Computed values

1. β-Si3N4(0001) carrying 6.0 Si–H/nm² and 6.0 NH/nm², recoil ejection of NH from the surface, NH recoiling as a unit along the outward normal, bound to the surface by 2 N–Si bonds, its N initially 1.22 Å below the uppermost atom, 1.50 nm² supercell at 0 K: r2SCAN molecular dynamics (remark: not checked against measurements) outward kinetic energy left to the NH once it has escaped (estimated after a recoil of 11.21 eV) 0.28 eV
2. zinc-blende GaAs [F-43m], Cu on Ga's site next to N on As's site, charge -2, C3v symmetry: PBEsol at r2SCAN's lattice mean distance from N to 3 Ga neighbours (for the defect's N, 64-site cell, one k-point) 1.995 Å
3. monoclinic hafnium oxide, Sr–vacancy complex (Sr_Hf–V_O), most favourable atomic arrangement for each defect charge: DFT-HSE06 (remark: the supercell may bias an open shell's anisotropy; not checked against measurements) transition level above the valence band top at a hydrostatic volume change of -1.5% (-1/-2) 4.983 eV, transition level above the valence band top at a hydrostatic volume change of +1.5% (-1/-2) 4.905 eV, transition level above the valence band top at -2% biaxial strain in the (001) plane (-1/-2) 5.111 eV, transition level above the valence band top at +2% biaxial strain in the (001) plane (-1/-2) 4.813 eV, transition level above the valence band top at -1% strain under uniaxial stress along [100] (-1/-2) 4.985 eV, transition level above the valence band top at +1% strain under uniaxial stress along [100] (-1/-2) 4.889 eV
4. wz-ZnO with a cation-site Cd concentration of 8.33%, (0001) film, ε_xx = ε_yy = -3%, single SQS cell (Zn44Cd4O48), single ferroelectric domain: DFT-r2SCAN (remark: not checked against measurements) piezoelectric constant e33 0.96 C/m², piezoelectric constant e31 -0.85 C/m², piezoelectric constant e15 -0.64 C/m², piezoelectric constant e31,f of a clamped film -1.29 C/m²
5. hydroxylated monoclinic ZrO2(-111) surface bearing 4.5 bridging OH per nm², reaction O-H* + ZnEt2 → O-ZnEt* + C2H6 (first ligand exchange), 1.33 nm² surface cell: HSE06-D3(BJ)//r2SCAN+rVV10 (remark: not checked against measurements; includes a rearrangement of the surface) adsorption energy before reaction (negative if bound) -1.70 eV
6. α-cristobalite SiO2(101) with 4.9 single silanols per nm², band of the O-H stretch of OH bonded to Hf and In (mixed with the O-H stretch of OH bonded to Hf; one mode per cell) at the reacting site after the step Hf-O-H* + InMe3 → Hf-O-InMe2* + CH4 (earlier: HfCl4 binds at O-H and loses Cl as HCl, then H2O replaces the grafted group's Cl with OH, releasing HCl (three times)), 1.6 nm² cell: DFT-PBEsol (remark: not checked against measurements; noisy force constants; the product may have lower forms) infrared intensity (per cell, field normal to the surface) 44 km/mol
7. reaction Al(iPr-amd)Cl* → Al(iPr-amd)* + Cl* on Al/Cu-terminated θ-CuAl2(101), iPr-amd: N,N'-diisopropylacetamidinate: harmonic transition-state theory on RPBE//rev-vdW-DF2 log10 of the forward rate constant in s⁻¹ (200 °C) 13.0, log10 of the forward rate constant in s⁻¹ (300 °C) 13.1, log10 of the forward rate constant in s⁻¹ (400 °C) 13.1, log10 of the backward rate constant in s⁻¹ (300 °C, per site at unit coverages) 10.3
8. the aqueous cleavage of the Si-N bond of Si(CH3)2(NH2)-NHSiH3 (a cluster model of SiCN) by F⁻ with NH4⁺, 3 further explicit waters, etchant at 1 mol/L, its parts already together, an alternative to the lowest path found, associative path: PBE0-D3(BJ)/SMD//B3LYP-D4 (remark: this method missed its lab check; ωB97M-V's Si-N barriers are far below those from measured etch rates) Gibbs energy barrier at 25 °C (largest rise from the reactants or any minimum reached first) 78.0 kJ/mol
9. interstitial H near the interface of Al2O3 on cation-terminated In0.5Ga0.5As(001), 4.3 Å into the In0.5Ga0.5As from interface 1, the upper cation-terminated (001) face of In0.5Ga0.5As against Al2O3, bonded to 1 As at charge +1, bonded to 1 Ga at charge -1: TASK (remark: one site in one model; a metastable level in HSE06; the same calculation in HSE06 missed its lab check) transition level above valence band of In0.5Ga0.5As (0/-1) 0.17 eV
10. amorphous In-Ga-Zn oxide (In:Ga:Zn = 1:3:6), Ga atom (neighbours O at 1.85, 1.93, 2.02 and 2.14 Å; H at 1.60 Å; nearest metal Zn at 2.77 Å; 1.6 Å from the defect) at an O vacancy with one H 3.7 Å away (charge -1; as H on metal; the missing O was bonded to 1 Ga and 3 Zn; the metals nearest to the vacant site are Ga at 1.3 Å, Ga at 1.7 Å, Zn at 2.3 Å, Zn at 3.3 Å and Zn at 3.4 Å): DFT-r2SCAN (remark: not checked against measurements; a learned potential made the glass; metals trap two of the electrons, and in HSE06 such forms are almost never as stable as charge +1; without the cell's charged background, about 0.2 eV higher per unit of positive charge; with the core hole its sign may differ) initial-state Ga 1s binding-energy shift (relative to its element's mean in the defect-free film) 0.26 eV, initial-state Ga 1s binding-energy shift (relative to the same atom without the defect) 0.12 eV
11. gaseous Cr(CO)4(N2), name: tetracarbonyl(dinitrogen)chromium: ωB97M-V//ωB97X-D3(BJ) Cr 3d share of the extra electron's orbital in the relaxed anion 33 %, C 2p share of the extra electron's orbital in the relaxed anion 29 %, N 2p share of the extra electron's orbital in the relaxed anion 15 %, O 2p share of the extra electron's orbital in the relaxed anion 12 %, share of the extra electron's orbital in the relaxed anion that lies outside the free atoms' occupied shells 6 %, root-mean-square radius of the extra electron's orbital in the relaxed anion 2.0 Å
12. molybdenum phosphide [P-6m2], vacancy-mediated migration of Ga, substituting for P, as a complex with a vacant P site: RPBE on r2SCAN geometries (remark: not checked against measurements; activation energies built on it missed their lab check) migration barrier (within the (001) plane) 1.81 eV, upper bound on the migration barrier (in all three dimensions) 4.31 eV, top of the highest hop in which the guest moves (above the lowest guest-vacancy pair) 1.47 eV
13. amorphous In-Ga-Zn oxide (In:Ga:Zn = 2:1:3), In atom (bonded to 5 O; to 6 O without the defect; 3.39 Å from the defect) at interstitial H (charge -1; as a hydroxyl; nearest metals Zn at 2.3 Å, Zn at 2.4 Å, Zn at 2.5 Å, Zn at 2.6 Å and In at 2.8 Å): LAK on r2SCAN geometries (remark: such values missed their lab check, which had only other elements; a learned potential made the glass; metals trap two of the electrons, and in HSE06 such forms are almost never as stable as charge +1; includes a lasting rearrangement of the glass) quadrupole coupling C_Q of ¹¹⁵In 229 MHz
14. Al0.25Ga0.75N(0001) with an overlayer of Al2O3, Ga atom (bonded to 3 N at 1.92 to 1.95 Å and 1 S at 2.26 Å; bonded to the added S; 1.7 Å into the Al0.25Ga0.75N from the interface at the N face (000-1) of Al0.25Ga0.75N) at an N dangling bond (backed by two Ga and one Al) with S in place of the N (charge 0; 0.6 Å into the Al0.25Ga0.75N from the interface at the N face (000-1) of Al0.25Ga0.75N) in a stack: PBEsol ΔSCF on HSE06 geometries (remark: atoms' shifts narrowly missed their lab check; one small model of the interface; the glass has partly ordered) core-level Ga 2p binding-energy shift (relative to the same atom without the defect) 0.06 eV, initial-state part of the Ga 2p shift (relative to the same atom without the defect) 0.23 eV, final-state (screening) part of the Ga 2p shift (relative to the same atom without the defect) -0.17 eV
15. surface reaction AlI3(ads) → AlI2(ads) + I(ads) on Al/Ni-terminated NiAl(110) initially covered with CO at 8.5 per nm², 0.94 nm² surface supercell: r2SCAN+rVV10//rev-vdW-DF2 (remark: the same calculation in rev-vdW-DF2 missed its lab check on clean surfaces' barriers) activation barrier from the adsorbed reactant 0.72 eV
16. uncovered In0.5Ga0.5As (110) crystal face, etch step Cl2(g) → Cl (on 1 As) + Cl (on 1 Ga) (Cl2 breaking its Cl-Cl bond), 1.46 nm² supercell: r2SCAN+rVV10 (remark: not checked against measurements; the alloy is an ordered stand-in) reaction energy (from the separated reactants to the product) -2.89 eV